With LAK on r2SCAN geometries, we obtain for a Ga atom (bonded to 4 O; 3.20 Å from the defect) at an O vacancy holding one H (charge -1; as H on metal; the missing O was bonded to 3 In and 1 Zn; nearest metals Zn at 1.6 Å, In at 2.0 Å, In at 2.3 Å, In at 2.5 Å and Ga at 3.6 Å) in amorphous InGaZnO4 (a-InGaZnO4) (remark: such values missed their lab check; a learned potential made the glass; metals trap two of the electrons, and in HSE06 such forms are almost never as stable as charge +1) a ⁷¹Ga QCC (C_Q) of -12.1 MHz.

Calculations on the reaction [C2H5S]* + MoCl5 → Cl* + [C2H5S]MoCl4 at a full inhibitor layer of ethanethiol (bound by EtSH → C2H5S* + ½ H2; 6.1 per nm²) on W(110) (clean surface) (surface cell area 1.48 nm², p = 10 Pa) with transition-state theory on optB88-vdW//r2SCAN+rVV10 (remark: not checked against measurements; each molecule is taken to wait as the bound ion; the adsorbed precursor is ionized, so this holds only at about one per cell; with estimated vibrations) yield a lg(r_net / s⁻¹) per site, competing pathways excluded, T = 250 °C of -10.9, a lg(r_net / s⁻¹) per site, competing pathways excluded, T = 400 °C of -8.0 and a lg(r_net / s⁻¹) per site, competing pathways excluded, T = 550 °C of -6.8.

With ωB97M-V/C-PCM//B3LYP-D4, we obtain for the aqueous cleavage of the Si-Sn bond of SiH2(OH)-SnH3 (a cluster model of SiGeSn) by HF2⁻ (3 further explicit waters, etchant at 1 mol/L, direct path with no adduct) (remark: this method missed its lab check; the change with temperature is unreliable) a base-10 logarithm of the per-bond Eyring rate in s⁻¹ at 80 °C and an etchant concentration of 1 mol L⁻¹ of 2.5.

Calculations on CH3CHOH adsorbed on Ir(111) precovered with 11.6 F per nm² (1.03 nm² cell) with r2SCAN+rVV10//rev-vdW-DF2 (remark: the same calculation in rev-vdW-DF2 missed its lab check on clean surfaces) yield a formation energy referenced to gas-phase CH4, H2O and H2 of -0.27 eV and a change in adsorption energy relative to the clean surface (positive = weaker binding) of -1.38 eV.

With ωB97M-V//ωB97X-D3(BJ), we obtain for the Si(GeH3)Cl2 + Cl⁺ + 2e⁻ channel in the electron ionization of gas-phase Si(GeH3)Cl3 (remark: not checked against measurements) a minimum energy thermochemically required for the reaction at 0 K of 17.64 eV.

With rev-vdW-DF2, we obtain for the reaction CH3CN* + O* → CH2CN* + OH* on Co(0001) a breaking C-H bond distance at the TS of 1.53 angstrom, a H-O separation at the saddle point for the nascent bond of 1.15 angstrom, a magnitude of the imaginary frequency at the transition state in the rigid-slab approximation of 1070 cm⁻¹, a net QTAIM charge on the adsorbate in the transition state of -1.45 e and a ZPE correction to E_a,fwd of -0.16 eV.

Calculations on a coherent epitaxial Os film on Pd(111) with r2SCAN+rVV10 (remark: this method missed its lab check on wetting; the program warned about an electronic state; the slab's magnetism may be an artefact) yield an energy per atom to add ML 1, referenced to strain-free bulk metal (negative if wetting) of 1.18 eV, an incremental formation energy per atom of layer 2 vs. unstrained bulk metal of -0.32 eV, an incremental formation energy per atom of layer 3 vs. unstrained bulk metal of -0.01 eV, a Δγ for the first monolayer, bulk-metal reference of 2.87 J m-2, a mean adatom binding energy in the first ML, gas-phase atom reference (positive = bound) of 7.39 eV and a burial energy per atom of the first monolayer, below the substrate's top layer of -0.61 eV.

Calculations on a free pair of neutral manganese and gold atoms (for the lowest-energy unrestricted determinant found) with scalar-relativistic r2SCAN yield a difference between the numbers of majority- and minority-spin electrons at 0.3 Å of 0.00, a difference between the numbers of majority- and minority-spin electrons at 0.35 Å of 0.00, a difference between the numbers of majority- and minority-spin electrons at 0.4 Å of 0.00, a difference between the numbers of majority- and minority-spin electrons at 0.45 Å of 0.00, a difference between the numbers of majority- and minority-spin electrons at 0.5 Å of 2 and a difference between the numbers of majority- and minority-spin electrons at 0.7 Å of 2.